When an O atom (bonded to N; one of 2 alike) of gaseous nitric acid (HNO3) (in the isolated-molecule limit) is calculated with all-electron r2SCAN ΔSCF on r2SCAN+rVV10 geometries, the E_B(O 1s) − E_B(O 1s of O bonded to 2 H in gas-phase H2O) is 0.61 eV. We ran rev-vdW-DF2//r2SCAN+rVV10 on the etch step (*Ge)(*Si)(*SiH)GeF + HF(g) + H2O(g) → (*Ge)(*Si)GeF2 + *SiH2 + H2O(g) (HF breaking the Ge-Si dimer bond, with H2O as the proton's relay) on Si0.5Ge0.5(100)(2×1) with two H per dimer (one on each atom) (Ge bound before reaction to one F (1.77 Å), two Si (2.40 and 2.46 Å) and another Ge (2.44 Å), of which the 2.46 Å bond breaks, 1.22 nm² in-plane cell) (remark: r2SCAN+rVV10 missed its lab check on barriers; one random arrangement of the alloy) and found that its forward barrier from the adsorbed state is 1.42 eV, its energy of the transition state with respect to the infinitely separated reactants is 0.48 eV and its activation energy of the reverse reaction starting from the adsorbed products is 1.43 eV.